compound	symmetry	system	method	remark	result
In2Zn	Fm-3m, no. 225	Hg dopant on an In site, 1 in every 16 substituted	r²SCAN+SOC	doubtful: it includes the strain energy of another functional's geometry	substitution energy E_sub 0.04 eV
Ru4Zr5Hf	P4/mmm, no. 123	(110) surface plane, t_film = 9.1 Å	HSE06	-	calculated band gap 0.00 eV
La2PdPtSi2	Pc	-	r2SCAN	-	V/N 22.3 Å³/atom
rubidium polyphosphate	P2_1/c, no. 14	(100) surface plane, t_film = 11.9 Å	HSE06	-	surface energy per unit area 0.25 J/m^2
Al4Mo2Sc	I4/mmm, no. 139	-	SG4	-	density of electronic states g(E) within roughly 0.2 eV on either side of the Fermi level 0.506 states/eV per atom
Ba2Sr6Ca	C2/m	(110) surface, 10.8 Å film	PBEsol	-	surface energy per unit area 0.45 J/m^2
FeMnSc2CGe2	Cm, no. 8	-	PET-OMat-S (machine-learned potential)	-	Voigt–Reuss–Hill shear modulus 51.68 GPa; Young's modulus (Voigt–Reuss–Hill average) 136.3 GPa; Voigt-Reuss-Hill Poisson ratio ν_VRH 0.319; longitudinal wave velocity of the polycrystalline aggregate 5.791 km/s; transverse wave speed cT in a polycrystalline solid 2.986 km/s; ΘD (elastic) 406.8 K
GaCsSe2	C2/c, no. 15	(001) surface plane, t_film = 11.3 Å	HISS	-	calculated band gap 3.66 eV
Sn4PtNiFe2Nb4	I-4, no. 82	-	PBEsol	-	formation energy -0.37 eV atom⁻¹
PtCu4Ca2Ge3	C222, no. 21	Si dopant on a Ge site (4-fold site), 1 in every 9 substituted	r²SCAN+SOC	-	density of electronic states g(E) within roughly 0.4 eV on either side of the Fermi level 0.382 states/eV per atom
ZnCd2S2Se	Cm, no. 8	neutral vacant Se site (site 1 of 2), 24 atoms per supercell	HSE06	-	calculated maximum gap around the Fermi energy 1.791 eV; calculated gap between the highest occupied and lowest unoccupied levels 1.791 eV
Au8Al3	R-3c	Si substituting for Al (site 3 of 3), 1 in 12	vdW-DF-cx	doubtful: it includes the strain energy of another functional's geometry	substitution energy E_sub 1.59 eV
Al3In2Sb5	I-4m2, no. 119	-	HSE06	-	calculated band gap 1.37 eV
Fe3Ge	Pm-3m, no. 221	Sc dopant on a Fe site, 1 in every 24 substituted	r²SCAN+rVV10	-	density of electronic states g(E) within roughly 0.4 eV on either side of the Fermi level 0.510 states/eV per atom; electron spin polarization in an energy window around EF -7.44 %; M_tot per cell 58.95 Bohr magnetons; highest spin magnetic moment among all atomic sites 2.799 Bohr magnetons
AgCoLa2	P2_1/m, no. 11	-	r²SCAN+rVV10	-	density of electronic states g(E) within roughly 0.2 eV on either side of the Fermi level 0.692 states/eV per atom
nickel phosphorus triselenide	C2/m, no. 12	2D sheet, layer count 2	r²SCAN+rVV10	not the ground state	energy of cleavage 0.30 J/m^2
MgCoCrS4	Imma	V substituting for Cr, 1 in 4	HSE06	-	calculated maximum gap around the Fermi energy 1.748 eV; calculated gap between the highest occupied and lowest unoccupied levels 1.748 eV; M_tot per cell 11 Bohr magnetons; highest spin magnetic moment among all atomic sites 3.024 Bohr magnetons
Al3CuPt4	Fmmm, no. 69	-	r²SCAN+SOC	doubtful: it includes the strain energy of another functional's geometry	formation energy -0.87 eV atom⁻¹
Pb7SnS8	P4/mmm	neutral Pb vacancy (site 1 of 4), 32-atom cell, from the pure elements	r2SCAN	doubtful: a reported test of magnetic order or of stability may not show what is said of it	ΔEf 2.42 eV
In5AsSb4	I-4, no. 82	(100) surface plane, t_film = 10.2 Å	HSE06	doubtful: the cells may differ in a second way, such as a distortion that only some of them made, so their differences needn't come from the stated change	calculated band gap 1.27 eV
Cu4Sr2GeAs3	P-4m2, no. 115	-	r2SCAN	-	lattice constant a 4.247 Å; lattice parameter c 10.25 Å
A15 PdV3	-	-	r2SCAN	-	density of electronic states g(E) within roughly 0.4 eV on either side of the Fermi level 1.272 states/eV per atom
PdNi2B	Cmcm	C substituting for B, 1 in 6	vdW-DF-cx	-	density of electronic states g(E) within roughly 0.4 eV on either side of the Fermi level 0.698 states/eV per atom
ZnLiNaSe2	C2/m, no. 12	(010) surface plane, t_film = 8.1 Å	PBEsol	-	ionization energy 4.85 eV